DFT results

DFT-r2SCAN gives Ba2PdS (Imma) a ΔHf of -1.42 eV/atom.
MS2 gives Cd2Si2SbPAs2 (C2) (remark: doubtful: it includes the strain energy of another functional's geometry) a ΔHf of -0.05 eV/atom.
DFT-HSE06 predicts that As4Ca2Ir3 (No. 99) (remark: doubtful: it includes the strain energy of another functional's geometry) has a ΔHf of -0.74 eV/atom.
DFT-PBEsol gives Mn2ZnAu3 (Cmmm) a ΔHf of -0.05 eV/atom.